DFT results

| formula | space group | system | theory | remark | result |
|---|---|---|---|---|---|
| V_O filled by one H in amorphous Sn-Zn-O, Sn:Zn = 1:1 | - | average over sites | hybrid DFT (HSE06) | a learned potential made the glass; not checked against measurements; the RPA puts such levels lower in energy; some of its traps are shallow in r2SCAN, and may ionise in a larger cell | Ec − ε(+/-) -0.53 eV; energy of the conduction band minimum relative to the (+1/-1) transition level, after any downhill hop at each charge -0.78 eV |
| F on O's site in amorphous Ga-Zn oxide (Ga:Zn = 1:1) | - | mean over sites | HSE06 (relaxed in HSE06) | a learned potential made the glass; not checked against measurements; some of its traps are shallow in r2SCAN, and may ionise in a larger cell | Ec − ε(+/-) -0.19 eV |
| self-trapped holes (a peroxide at charge +2) in amorphous Ga-Zn oxide (Ga:Zn = 5:1) | - | on atoms within a few Å of an O site at the top of the valence band, originally bonded to Ga at 1.82 Å, Ga at 1.86 Å, Ga at 1.92 Å | DFT (r2SCAN) | a learned potential made the glass; not checked against measurements, and a related check on crystals missed; one site in one model; the holes would rather be in the valence band | Ec − ε(2+/0) 2.39 eV; ε(2+/0) − Ev -0.08 eV |
| O interstitial in amorphous In-Ga-Zn-O (In:Ga:Zn = 2:1:2) | - | at a site where it rests at charge 0 as a peroxide ion, with O bonded to Ga at 1.93 Å, In at 2.32 Å, In at 2.50 Å, and O bonded to Ga at 1.99 Å, Zn at 2.05 Å | HSE06 (relaxed in HSE06) | a learned potential made the glass; not checked against measurements, and a related check on crystals missed; one site in one model; includes a lasting rearrangement of the glass | Ec − ε(0/-) 0.39 eV |
| interstitial O2 in low-density a-InGaZnO4 (4.75 g/cm³) | - | mean of void-adjacent sites | hybrid DFT (HSE06) | a learned potential made the glass; not checked against measurements, and a related check on crystals missed | Ec − ε(0/2-) 0.24 eV; Ec − ε(0/-) 0.49 eV; Ec − ε(-/2-) -0.01 eV |
| trigonal Te | P3121 | interstitial W | hybrid DFT (HSE06) | an unsure finite-size correction; a lower state may be missing; spin-orbit coupling matters here, and is left out; less sure for a partly filled d or f shell; this method missed its lab check | Ec − ε(+/0) 0.25 eV |
| O interstitial in amorphous In-Ga-Zn-O (In:Ga:Zn = 1:1:2) | - | site hosting a peroxo group at defect charge 0, one O having Ga neighbors at 1.97 and 2.05 Å, its partner Ga at 1.92 Å and Zn at 1.95 Å | DFT (r2SCAN) | a learned potential made the glass; not checked against measurements, and a related check on crystals missed; a single hole may be bound too weakly; one site in one model; includes a lasting rearrangement of the glass; a lower form of another sort isn't counted | Ec − ε(-/2-) 1.13 eV; ε(-/2-) − Ev 0.24 eV |
| GeSi3 | P-4m2 | Li substitutional on Si (Li_{Si}), ordered alloy, Wyckoff position 2g with 2 Si and 2 Ge neighbors at an average distance of 2.38 Å | DD-RSH-CAM | a charge may not be stable; this method missed its lab check | Ec − ε(0/-) 0.29 eV; Ec − ε(-/2-) 0.13 eV |